r²SCAN+SOC predicts that valence-band holes in lithium nitride hydride (I4_1/a) has a Seebeck coefficient S at T = 300 K and doping concentration 1e+18 cm⁻³ of 755 μV K⁻¹, a Seebeck coefficient S at T = 300 K and doping concentration 1e+19 cm⁻³ of 556 μV K⁻¹, a Seebeck coefficient S at T = 300 K and doping concentration 1e+20 cm⁻³ of 358 μV K⁻¹ and a Seebeck coefficient S at T = 300 K and doping concentration 1e+21 cm⁻³ of 163 μV K⁻¹.
HSE06+SOC predicts that valence-band holes in HfIn3F7 (Cm) has a Seebeck coefficient S at T = 300 K and doping concentration 1e+18 cm⁻³ of 648 μV K⁻¹, a Seebeck coefficient S at T = 300 K and doping concentration 1e+19 cm⁻³ of 450 μV K⁻¹, a Seebeck coefficient S at T = 300 K and doping concentration 1e+20 cm⁻³ of 253 μV K⁻¹ and a Seebeck coefficient S at T = 300 K and doping concentration 1e+21 cm⁻³ of 69 μV K⁻¹.
HSE06+SOC predicts that valence-band holes in CaSrBa2Se4 (P2/m) has a Seebeck coefficient S at T = 300 K and doping concentration 1e+18 cm⁻³ of 489 μV K⁻¹, a Seebeck coefficient S at T = 300 K and doping concentration 1e+19 cm⁻³ of 297 μV K⁻¹, a Seebeck coefficient S at T = 300 K and doping concentration 1e+20 cm⁻³ of 134 μV K⁻¹ and a Seebeck coefficient S at T = 300 K and doping concentration 1e+21 cm⁻³ of 43 μV K⁻¹.
HSE06 predicts that electrons as charge carriers in holmium oxychloride (P4/nmm) has a Seebeck coefficient S at T = 300 K and doping concentration 1e+18 cm⁻³ of -466 μV K⁻¹, a Seebeck coefficient S at T = 300 K and doping concentration 1e+19 cm⁻³ of -278 μV K⁻¹, a Seebeck coefficient S at T = 300 K and doping concentration 1e+20 cm⁻³ of -126 μV K⁻¹ and a Seebeck coefficient S at T = 300 K and doping concentration 1e+21 cm⁻³ of -44 μV K⁻¹.
r²SCAN+SOC gives electrons in Cs3TbF6 (Fm-3m) a Seebeck coefficient S at T = 300 K and doping concentration 1e+18 cm⁻³ of -399 μV K⁻¹, a Seebeck coefficient S at T = 300 K and doping concentration 1e+19 cm⁻³ of -209 μV K⁻¹ and a Seebeck coefficient S at T = 300 K and doping concentration 1e+20 cm⁻³ of -67 μV K⁻¹.
r²SCAN+SOC predicts that electrons as charge carriers in bismuth triiodide (P-31m) has a Seebeck coefficient S at T = 300 K and doping concentration 1e+18 cm⁻³ of -368 μV K⁻¹, a Seebeck coefficient S at T = 300 K and doping concentration 1e+19 cm⁻³ of -183 μV K⁻¹, a Seebeck coefficient S at T = 300 K and doping concentration 1e+20 cm⁻³ of -60 μV K⁻¹ and a Seebeck coefficient S at T = 300 K and doping concentration 1e+21 cm⁻³ of -30 μV K⁻¹.
r²SCAN+SOC gives electrons in HgCdOSe (Pca21) (remark: The undoped crystal's own electrons and holes change the coefficient by 10 μV/K or more up to 10¹⁸ per cm³ at 300 K, up to 10¹⁹ at 600 K and up to 10¹⁹ at 900 K, and the second set's often at heavier doping and lower temperature too. Those values hang on the overlap, and on giving electrons and holes the same relaxation time. r2SCAN can close a real gap. HSE06 gives these bands a gap of 0.16 eV) a Seebeck coefficient S at T = 300 K and doping concentration 1e+18 cm⁻³ of -39 μV K⁻¹, a Seebeck coefficient S at T = 300 K and doping concentration 1e+19 cm⁻³ of -44 μV K⁻¹ and a Seebeck coefficient S at T = 300 K and doping concentration 1e+20 cm⁻³ of -20 μV K⁻¹.
r²SCAN+SOC gives electrons in SrCaZnP2 (Cmc21) (remark: The undoped crystal's own electrons and holes change the coefficient by 10 μV/K or more up to 10¹⁸ per cm³ at 600 K and up to 10¹⁹ at 900 K, and the second set's often at heavier doping and lower temperature too. Those values hang on the gap, and on giving electrons and holes the same relaxation time. r2SCAN usually makes a gap too narrow. HSE06 gives these bands a gap of 0.99 eV) a Seebeck coefficient S at T = 300 K and doping concentration 1e+18 cm⁻³ of -507 μV K⁻¹, a Seebeck coefficient S at T = 300 K and doping concentration 1e+19 cm⁻³ of -310 μV K⁻¹, a Seebeck coefficient S at T = 300 K and doping concentration 1e+20 cm⁻³ of -118 μV K⁻¹ and a Seebeck coefficient S at T = 300 K and doping concentration 1e+21 cm⁻³ of -14 μV K⁻¹.